Calculated properties

Crystal; System; Functional; Remark; Result
α-cristobalite SiO2(101) at 4.9 NH2/nm²; etch step (*O)3Si(NH2) + HF(g) → (*O)2SiF(NH2) + *OH (HF breaking the Si-O back bond, with a neighbouring group of the surface as the proton's relay), simulation box with 1.63 nm² in-plane area; HSE06-D3(BJ)//r2SCAN+rVV10 with a CCSD(T) cluster correction; "not checked against measurements; the surface is metastable, as it has a lower form"; "adsorption energy before reaction (negative if bound) -0.68 eV; reaction energy (from the separated reactants to the product) -0.16 eV"
clean GaN(10-10) surface; etch step CCl4(g) → CCl3 (on 2 Ga) + Cl (on 1 Ga), where the CCl3 is held only through its Cl, with no bond from its C to the surface (CCl4 breaking its C-Cl bond), simulation box with 0.99 nm² in-plane area; RPBE//r2SCAN+rVV10; not checked against measurements; adsorption energy before reaction (negative if bound) 0.12 eV
OH-terminated amorphous Ta2O5 (4.7 OH/nm²); "reaction O-Zr(NEtMe)3* + H2O → O-Zr(NEtMe)2(OH)* + HNEtMe (co-reactant's ligand exchange; following O-H* + Zr(NEtMe)4 → O-Zr(NEtMe)3* + HNEtMe; the grafted Zr is bonded to one O and one OH of the surface), slab model with a 1.27 nm² lateral cell"; HSE06-D3(BJ)//r2SCAN+rVV10; "not checked against measurements; one patch of a glass that a learned potential made"; "adsorption energy before reaction (negative if bound) -0.81 eV; reaction energy (from the separated reactants to the separated products, at the best site found) -0.65 eV"
amorphous Si3N4 with 4.3 F and 4.3 NH per nm²; etch step H(g) → H (on the site's neighbour N), with none of the surface's bonds parted (the first reaction of H• near the Si-N back bond (to *NH) of (*N)2(*NH)SiF), near the site: one N that starts bonded to H at 1.01, Si at 1.69 and Si at 1.71 Å, 1.16 nm² cell; rev-vdW-DF2//r2SCAN+rVV10; "not checked against measurements; one patch of a glass that a learned potential made; one site of one small amorphous model; the surface is metastable, as it has a lower form"; adsorption energy before reaction (negative if bound) -0.11 eV
bare bixbyite In2O3(111); etch step CH2F2(g) → CH2F (on 1 O) + F (on 2 In) (CH2F2 breaking its C-F bond), 1.78 nm² cell; rev-vdW-DF2//r2SCAN+rVV10; not checked against measurements; "adsorption energy before reaction (negative if bound) -0.56 eV; reaction energy (from the separated reactants to the product) -1.94 eV"
hydrogen-covered silicon (111) surface; reaction GeCl2(g) + H* → GeHCl2* (insertion in a surface bond) at a surface Si atom, slab model with a 1.15 nm² lateral cell; r2SCAN+rVV10; not checked against measurements; "adsorption energy before reaction (negative if bound) -0.42 eV; reaction energy (from the separated reactants to the product) -0.97 eV"
bare Ge(111)-(2×2) surface with adatoms; "reaction PH2C(CH3)3(g) → PHC(CH3)3* + H* (dissociative adsorption; PHC(CH3)3 goes to the Ge rest atom and H to the Ge adatom) at an adatom and the nearest rest atom (bare Ge and bare Ge), slab model with a 1.66 nm² lateral cell"; HSE06-D3(BJ)//r2SCAN+rVV10; not checked against measurements; "adsorption energy before reaction (negative if bound) -1.08 eV; reaction energy (from the separated reactants to the product) -1.30 eV"
(110) MgF2 surface; ligand transfer F* + Si(CH3)3(NMe2) → NMe2* + SiF(CH3)3, which hands NMe2 to a top Mg atom (originally bonded to 5 F), periodic surface cell, 1.58 nm² in area; RPBE//r2SCAN+rVV10; not checked against measurements; "adsorption energy before reaction (negative if bound) 0.27 eV; reaction energy (from the separated reactants to the separated products) 1.72 eV; reaction energy (from the separated reactants to the adsorbed products, before desorption) 2.00 eV; desorption energy of the gaseous product -0.28 eV"